DFT-PBEsol gives NiNbO4 (P2/c) a formation energy from the elements of -1.85 eV/atom. DFT-PBEsol predicts that the (001) surface plane of orthorhombic Co2Pd (Immm, orthorhombic) (4.0 Å film) has a mean distance to the closest neighbouring atom of 2.419 angstrom, a slab thickness between the outermost nuclei of 2.388 angstrom and a shortest interatomic contact of 2.388 angstrom. PET-OMAD-S (machine-learned potential) gives trigonal Si2CGe (P3m1, trigonal) a volume per atom of 15.0 Å³ per atom. DFT-PBE gives the (001) surface of ZrB12 (Fm-3m) (7.4 Å film) a workfunction of 5.35 eV.